Crystal & Space group & Case & Theory & Remark & Result \\
\hline
α-quartz SiO2 & - & Sn(Si)-H(i) complex, minimum-energy configuration at every charge state & DD-r2SCAN & not checked against measurements & relaxation volume (charge 0) 33.5 Å³ \\
zinc-blende GaAs & F-43m & As(Ga)-Te(As) complex, minimum-energy configuration at every charge state & DFT-HSE06 & - & relaxation volume (charge 0) 18.2 Å³; slope of the formation energy with tensile biaxial strain in the (001) plane (charge 0) -94 meV/%; slope of the formation energy with tensile strain under uniaxial stress along [110] (charge 0, minimum over orientations) -48 meV/%; slope of the formation energy with tensile strain under uniaxial stress along [110] (charge 0, maximum over orientations) -44 meV/% \\
zinc-blende AlAs & F-43m & v(Al)-H(i) complex, minimum-energy configuration at every charge state & DD-r2SCAN & the spin is unsure; not checked against measurements & relaxation volume (charge 0) 0.0 Å³; slope of the formation energy with tensile biaxial strain in the (001) plane (charge 0) 0 meV/%; slope of the formation energy with tensile strain under uniaxial stress along [110] (charge 0, minimum over orientations) -13 meV/%; slope of the formation energy with tensile strain under uniaxial stress along [110] (charge 0, maximum over orientations) 13 meV/% \\
4H-SiC & - & Mg(Si)-O(i) complex, minimum-energy configuration at every charge state & DD-r2SCAN & not checked against measurements & relaxation volume (charge -2, Fermi level at the valence band top) 17.4 Å³; relaxation volume (charge -2, Fermi level at the conduction band bottom) 16.5 Å³; slope of the formation energy with tensile biaxial strain in the (001) plane (charge -2, Fermi level at the valence band top) -457 meV/%; slope of the formation energy with tensile strain under uniaxial stress along [100] (charge -2, Fermi level at the valence band top, minimum over orientations) -277 meV/%; slope of the formation energy with tensile strain under uniaxial stress along [100] (charge -2, Fermi level at the valence band top, maximum over orientations) -123 meV/% \\
Ru-Al compound RuAl & Pm-3m & Br hopping between interstitial positions, highest-lying saddle configuration for diffusion in 3D, bromine neighboured by 4 Ru and 4 Al, host ruthenium dislodged from lattice sites & DFT-r2SCAN & rough, from a coarse k-mesh & relaxation volume 30.1 Å³ \\
bcc Fe & Im-3m & Ni(Fe) & RPBE & this method missed its lab check & relaxation volume 3.7 Å³; slope of the formation energy with tensile biaxial strain in the (110) plane -45 meV/%; slope of the formation energy with tensile strain under uniaxial stress along [100] -12 meV/% \\
monoclinic ZrO2 & - & Cl(O)-Ga(Zr) complex, minimum-energy configuration at every charge state & DFT-HSE06 & not checked against measurements & relaxation volume (charge -2, Fermi level at the valence band top) 7.4 Å³; relaxation volume (charge -2, Fermi level at the conduction band bottom) 8.6 Å³; slope of the formation energy with tensile biaxial strain in the (001) plane (charge -2, Fermi level at the valence band top) -201 meV/%; slope of the formation energy with tensile strain under uniaxial stress along [100] (charge -2, Fermi level at the valence band top) -54 meV/% \\
WSi2 & I4/mmm & interstitial Si, in an open site, not as a dumbbell, lowest such form found & DFT-r2SCAN & - & relaxation volume (300-site supercell) 18.5 Å³ \\
hafnon (HfSiO4) & - & Al(i), in the lowest-lying minimum on its diffusion path & DFT-HSE06 & a rival form or path lies close; not checked against measurements & relaxation volume (charge +1, Fermi level at the valence band top) 12.3 Å³; relaxation volume (charge +1, Fermi level at the conduction band bottom) 16.3 Å³ \\
diamond cubic Si & Fd-3m & Pt on Si's site next to Sb on Si's site, in its lowest form at each charge & DFT-r2SCAN & the spin is unsure & relaxation volume (charge 0) 10.8 Å³; slope of the formation energy with tensile biaxial strain in the (001) plane (charge 0, minimum over orientations) -150 meV/%; slope of the formation energy with tensile biaxial strain in the (001) plane (charge 0, maximum over orientations) -49 meV/%; slope of the formation energy with tensile strain under uniaxial stress along [110] (charge 0, minimum over orientations) -96 meV/%; slope of the formation energy with tensile strain under uniaxial stress along [110] (charge 0, maximum over orientations) 27 meV/% \\
anatase TiO2 & - & Cr(i), in the lowest-lying minimum on its diffusion path & DFT-HSE06 & a rival form or path lies close; not checked against measurements & relaxation volume (charge +3, Fermi level at the valence band top) 11.8 Å³; relaxation volume (charge +3, Fermi level at the conduction band bottom) 11.2 Å³ \\
cubic BAs & F-43m & Cl(i), in the lowest-lying minimum on its diffusion path & DFT-r2SCAN & not checked against measurements & relaxation volume (charge -1, Fermi level at the valence band top) 24.0 Å³; relaxation volume (charge -1, Fermi level at the conduction band bottom) 25.2 Å³ \\
sphalerite ZnSe & - & Mn(Zn), minimum-energy configuration at every charge state & DFT-HSE06 & not checked against measurements & relaxation volume (charge 0) 5.5 Å³; slope of the formation energy with tensile biaxial strain in the (001) plane (charge 0) -18 meV/%; slope of the formation energy with tensile strain under uniaxial stress along [110] (charge 0) -9 meV/% \\
β-Ga2O3 & C2/m & Ge(Ga)-N(O) complex, minimum-energy configuration at every charge state & DD-r2SCAN & not checked against measurements & relaxation volume (charge +1, Fermi level at the valence band top) 1.0 Å³; relaxation volume (charge +1, Fermi level at the conduction band bottom) 8.2 Å³ \\
Pt-Al compound PtAl2 & Fm-3m & one B atom captured by the Al monovacancy, B coordinated by 3 Pt and 3 Al & DFT-r2SCAN & rough, from a coarse k-mesh & relaxation volume -6.6 Å³ \\
alpha-Al2O3 & R-3c & Cl on O's site next to La on Al's site, in its lowest form at each charge & DFT-HSE06 & not checked against measurements & relaxation volume (charge +1, Fermi level at the valence band top) 28.6 Å³; relaxation volume (charge +1, Fermi level at the conduction band bottom) 36.8 Å³; slope of the formation energy with tensile biaxial strain in the (001) plane (charge +1, Fermi level at the valence band top) -782 meV/%; slope of the formation energy with tensile strain under uniaxial stress along [100] (charge +1, Fermi level at the valence band top, minimum over orientations) -289 meV/%; slope of the formation energy with tensile strain under uniaxial stress along [100] (charge +1, Fermi level at the valence band top, maximum over orientations) -258 meV/% \\
wurtzite ZnO & P63mc & Cu on Zn's site next to Sn on Zn's site, in its lowest form at each charge & DFT-HSE06 & not checked against measurements & relaxation volume (charge +2, Fermi level at the valence band top) 12.1 Å³; relaxation volume (charge +2, Fermi level at the conduction band bottom) 17.2 Å³; slope of the formation energy with tensile biaxial strain in the (001) plane (charge +2, Fermi level at the valence band top) -149 meV/%; slope of the formation energy with tensile strain under uniaxial stress along [100] (charge +2, Fermi level at the valence band top, minimum over orientations) -49 meV/%; slope of the formation energy with tensile strain under uniaxial stress along [100] (charge +2, Fermi level at the valence band top, maximum over orientations) -30 meV/% \\
w-AlN & - & Ge(Al)-Ti(Al) complex, minimum-energy configuration at every charge state & DFT-r2SCAN & not checked against measurements & relaxation volume (charge -1, Fermi level at the valence band top) 11.3 Å³; relaxation volume (charge -1, Fermi level at the conduction band bottom) 4.5 Å³; slope of the formation energy with tensile biaxial strain in the (001) plane (charge -1, Fermi level at the valence band top) -278 meV/%; slope of the formation energy with tensile strain under uniaxial stress along [100] (charge -1, Fermi level at the valence band top, minimum over orientations) -103 meV/%; slope of the formation energy with tensile strain under uniaxial stress along [100] (charge -1, Fermi level at the valence band top, maximum over orientations) -97 meV/% \\
wurtzite GaN & P6_3mc & Fe(Ga)-P(N) complex, minimum-energy configuration at every charge state & DFT-r2SCAN & not checked against measurements & relaxation volume (charge +1, Fermi level at the valence band top) 13.0 Å³; relaxation volume (charge +1, Fermi level at the conduction band bottom) 18.7 Å³; slope of the formation energy with tensile biaxial strain in the (001) plane (charge +1, Fermi level at the valence band top) -360 meV/%; slope of the formation energy with tensile strain under uniaxial stress along [100] (charge +1, Fermi level at the valence band top) -122 meV/% \\
zinc-blende GaP & F-43m & Mg(Ga)-S(P) complex, minimum-energy configuration at every charge state & DFT-HSE06 & not checked against measurements & relaxation volume (charge 0) 6.8 Å³; slope of the formation energy with tensile biaxial strain in the (001) plane (charge 0) -42 meV/%; slope of the formation energy with tensile strain under uniaxial stress along [110] (charge 0, minimum over orientations) -23 meV/%; slope of the formation energy with tensile strain under uniaxial stress along [110] (charge 0, maximum over orientations) -18 meV/% \\
ordered Hf0.5Zr0.5O2 & Pc & La(Zr)-Ti(Hf) complex, atomically ordered alloy, global-minimum geometry for each charge state q & DFT-r2SCAN & not checked against measurements & relaxation volume (charge -1, Fermi level at the valence band top) 10.0 Å³; relaxation volume (charge -1, Fermi level at the conduction band bottom) 7.9 Å³; slope of the formation energy with tensile biaxial strain in the (001) plane (charge -1, Fermi level at the valence band top) -175 meV/%; slope of the formation energy with tensile strain under uniaxial stress along [100] (charge -1, Fermi level at the valence band top) -28 meV/% \\
rutile SnO2 & - & Ir(Sn), minimum-energy configuration at every charge state & DFT-HSE06 & not checked against measurements & relaxation volume (charge +1, Fermi level at the valence band top) -5.3 Å³; relaxation volume (charge +1, Fermi level at the conduction band bottom) 3.5 Å³ \\
HfO2 & Pca21 & Si on Hf's site next to Y on Hf's site, in its lowest form at each charge & DFT-HSE06 & the pair may not be bound; not checked against measurements & relaxation volume (charge -3, Fermi level at the valence band top) 16.2 Å³; relaxation volume (charge -3, Fermi level at the conduction band bottom) 11.9 Å³; slope of the formation energy with tensile biaxial strain in the (001) plane (charge -3, Fermi level at the valence band top) -361 meV/%; slope of the formation energy with tensile strain under uniaxial stress along [100] (charge -3, Fermi level at the valence band top) -56 meV/% \\
hexagonal La2O3 & - & F(O)-Sr(La) complex, minimum-energy configuration at every charge state & DD-r2SCAN & not checked against measurements & relaxation volume (charge 0) 2.6 Å³; slope of the formation energy with tensile biaxial strain in the (001) plane (charge 0) -69 meV/%; slope of the formation energy with tensile strain under uniaxial stress along [100] (charge 0, minimum over orientations) -23 meV/%; slope of the formation energy with tensile strain under uniaxial stress along [100] (charge 0, maximum over orientations) -9 meV/% \\
Pt & Fm-3m & interstitial I, most stable site, I next to 9 Pt, host Pt displaced off the lattice sites & DFT-r2SCAN & run without spin, though r2SCAN would give the crystal moments; rough, from a coarse k-mesh & relaxation volume 39.6 Å³ \\
BN & F-43m & Mg(B), minimum-energy configuration at every charge state & HSEsol & not checked against measurements & relaxation volume (charge -1, Fermi level at the valence band top) 9.9 Å³; relaxation volume (charge -1, Fermi level at the conduction band bottom) 9.4 Å³; slope of the formation energy with tensile biaxial strain in the (001) plane (charge -1, Fermi level at the valence band top) -396 meV/%; slope of the formation energy with tensile strain under uniaxial stress along [110] (charge -1, Fermi level at the valence band top) -200 meV/% \\
rhombohedral LaAlO3 & R-3c & N(O)-v(O) complex, minimum-energy configuration at every charge state & DFT-HSE06 & rough, as the host's stress is far from linear; not checked against measurements & relaxation volume (charge -1, Fermi level at the valence band top) 1.4 Å³; relaxation volume (charge -1, Fermi level at the conduction band bottom) 2.9 Å³; slope of the formation energy with tensile biaxial strain in the (001) plane (charge -1, Fermi level at the valence band top) 0 meV/%; slope of the formation energy with tensile strain under uniaxial stress along [100] (charge -1, Fermi level at the valence band top, minimum over orientations) -78 meV/%; slope of the formation energy with tensile strain under uniaxial stress along [100] (charge -1, Fermi level at the valence band top, maximum over orientations) 52 meV/% \\
C & Fd-3m & Ge(C)-Mg(C) complex, minimum-energy configuration at every charge state & DFT-HSE06 & - & relaxation volume (charge 0) 17.2 Å³; slope of the formation energy with tensile biaxial strain in the (001) plane (charge 0) -891 meV/%; slope of the formation energy with tensile strain under uniaxial stress along [110] (charge 0, minimum over orientations) -614 meV/%; slope of the formation energy with tensile strain under uniaxial stress along [110] (charge 0, maximum over orientations) -268 meV/% \\
Pd & Fm-3m & Ar(i), another low-energy site, Ar kicks out an Pd and takes its site, Ar next to 13 Pd, host Pd displaced off lattice sites, 0.06 Å from the nearest ideal Pd site & DFT-r2SCAN & run without spin, though r2SCAN would give the crystal moments; rough, from a coarse k-mesh & relaxation volume 39.5 Å³ \\
α-Ge & - & Bi(Ge)-H(i) complex, minimum-energy configuration at every charge state & DD-r2SCAN & - & relaxation volume (charge 0) 19.5 Å³; slope of the formation energy with tensile biaxial strain in the (001) plane (charge 0) -117 meV/%; slope of the formation energy with tensile strain under uniaxial stress along [110] (charge 0, minimum over orientations) -67 meV/%; slope of the formation energy with tensile strain under uniaxial stress along [110] (charge 0, maximum over orientations) -47 meV/% \\
cubic Y2O3 & Ia-3 & Ca(Y)-N(O) complex, minimum-energy configuration at every charge state & DFT-HSE06 & not checked against measurements & relaxation volume (charge +1, Fermi level at the valence band top) 4.5 Å³; relaxation volume (charge +1, Fermi level at the conduction band bottom) 9.1 Å³ \\
nickel silicide NiSi & Pnma & S hopping between interstitial positions, S sits on an Ni site and kicks that Ni out at equilibrium, highest saddle for migration in the (100) plane, coordination 4 Si, 3 Ni, off-site Ni host atoms & DFT-r2SCAN & rough, from a coarse k-mesh & relaxation volume 22.5 Å³ \\